Calculated properties

Compound; Space group; Method; Result
tetragonal Ti4VGa3 intermetallic; I4/mcm, no. 140; PET-OMat-S (machine-learned potential); "shear modulus (Hill average) 57.12 GPa; Young's modulus (Hill average) 147.9 GPa; elastic constant C11 223.0 GPa; elastic constant C12 78.66 GPa; elastic constant C13 74.43 GPa; elastic constant C33 184.4 GPa"
monoclinic Au2Ag3In2 intermetallic; C2/m, no. 12; PET-MAD-S 1.6 (machine-learned potential); "shear modulus (Hill average) 12.81 GPa; Young's modulus (Hill average) 36.42 GPa; Poisson's ratio (Hill average) 0.422; longitudinal speed of sound in a polycrystal 2.819 km/s; transverse speed of sound in a polycrystal 1.036 km/s; elastic Debye temperature 131.6 K"